With r2SCAN, we obtain for TlCu2O2 (Imma, #74) (300 K) a median heat-carrier MFP of 11 nm, a median group speed of heat-conducting phonon modes of 1.5 km/s and a median lifetime of heat-carrying phonons of 7.3 ps. With r2SCAN+rVV10 with HSE06 band edges, we obtain for a germanium dopant on an antimony site (Ge_Sb) in BaSb2F12 (P-1, #2) (in the growth regime where the defect forms most readily) (remark: further charges may be stable) an E_form (EF at midgap) of 0.41 eV.